CaAg2SiSe3S in P1 by HSE06 -> mass per unit volume 4.661 g/cm3, nearest-neighbor distance averaged over all atoms 2.370 Å, lattice constant a 6.218 Å, b 6.362 Å, c lattice constant 6.358 Å, avg. NN distance (Se) 2.287 Å